Compound	Symmetry	Case	Functional	Remark	Surface energy σ [J/m2]
HgZn2S2Te(100) slab	#44	4.0 Å film	hybrid DFT (HSE06)	-	0.19
VRuRhZn(110) slab	#216	6.3 Å film	MACE-MPA-0 (machine-learned potential)	-	1.92
LaRhPdSi2(100) slab	#119	6.2 Å film	hybrid DFT (HSE06)	doubtful: it includes the strain energy of another functional's geometry	1.44
W5Cr(110) slab	#12	8.9 Å film	MACE-MPA-0 (machine-learned potential)	-	3.64
La2IrAg	R-3m	(11-20) surface, 8.4 Å film	HISS	doubtful: it includes the strain energy of another functional's geometry	0.89
PuSb	Fm-3m	(001) surface, 15.3 Å film	SevenNet-l3i5 (machine-learned potential)	-	0.38
EuRh2Ge2(100) slab	#139	8.2 Å film	hybrid DFT (HSE06)	doubtful: it includes the strain energy of another functional's geometry	1.44
Ca2SnS4(100) slab	#55	14.1 Å film	PET-OMat-S (machine-learned potential)	-	0.77
Y2Ni3Cu(10-10) slab	#194	8.8 Å film	PET-OMat-S (machine-learned potential)	-	1.20
TiCo2Al2	I4mm	(110) surface, 11.9 Å film	PET-OMat-S (machine-learned potential)	-	1.89
LaNiSi2(11-20) slab	#166	5.9 Å film	PET-OMat-S (machine-learned potential)	-	1.19
SrHfP2(11-20) slab	#160	11.5 Å film	PET-MAD-S 1.6 (machine-learned potential)	-	1.00
La2PtAl6Si4	R-3m	(10-11) surface, 3.6 Å film	mBEEF	doubtful: it includes the strain energy of another functional's geometry	1.15
In3AlN4	R-3m	(11-20) surface, 8.0 Å film	r2SCAN+rVV10	-	2.10
InGa2As2Sb(100) slab	#44	8.4 Å film	PET-MAD-S 1.6 (machine-learned potential)	-	0.52
LuVO3	Pnma	(100) surface, 11.1 Å film	vdW-DF2	doubtful: it includes the strain energy of another functional's geometry	1.49
Fe4Co3Pd(100) slab	#139	7.7 Å film	PET-OMat-S (machine-learned potential)	-	2.10
Zr3RuRh2	P-3m1	(10-10) surface, 8.0 Å film	hybrid DFT (HSE06)	doubtful: it includes the strain energy of another functional's geometry	1.76
ordered Mn2Ga0.5Al2.5(100) slab	#12	11.8 Å film	BLYP	doubtful: it includes the strain energy of another functional's geometry	1.40
CrRu5(010) slab	#8	5.3 Å film	hybrid DFT (HSE06)	doubtful: it includes the strain energy of another functional's geometry	3.47
BaAgP	P63/mmc	(11-20) surface, 4.4 Å film	SevenNet-l3i5 (machine-learned potential)	-	0.59
Zr5Ga3(101) slab	#140	11.9 Å film	hybrid DFT (HSE06)	doubtful: it includes the strain energy of another functional's geometry	1.77
Ba2Zn2SiSn	P-6m2	(11-20) surface, 4.5 Å film	HISS	doubtful: it includes the strain energy of another functional's geometry	0.65
LaCuIrGe2	I-4m2	(100) surface, 4.2 Å film	r2SCAN+SOC	-	1.13